Calculated properties

We ran r2SCAN+rVV10 on InSSc₂ (space group R3̄m) and found that its total magnetic moment per atom is 0.00 Bohr magnetons per atom.
We ran DFT-r2SCAN on La2AlTe (space group C2/m) and found that its largest atomic magnetic moment is 0.11 Bohr magnetons, its magnetization is 0.04 T and its abs(P(EF)) is 19 %.
We ran Boltzmann equation in PET-MAD, on a structure that the potential relaxed and DFT didn't on magnesium silicon diphosphide (MgSiP₂) (space group I4̄2d) (temperature: 300) and found that its relative coherence contribution to the lattice thermal conductivity at room temperature (BTE, machine-learned potential) is 0.94 %, its 4-phonon scattering normalised by total scattering for heat-transporting modes at room temperature (phonon Boltzmann equation, MLFF) is 6.1 %, its MLIP-BTE mean free path Λ50 at 50% thermal conductivity accumulation at room temperature is 200.0 nm, its κph(300 K) along a from Boltzmann transport with a machine-learned force field is 30.05 W m-1 K-1, its κL along b at room temperature (BTE, MLIP) is 30.05 W m-1 K-1 and its c-axis phonon thermal conductivity κph at room temperature (Boltzmann transport equation, MLFF) is 28.57 W m-1 K-1.
We ran DFT-r2SCAN on PaPt₃ (space group P6₃/mmc) and found that its cell volume per atom is 18.0 Å³/atom.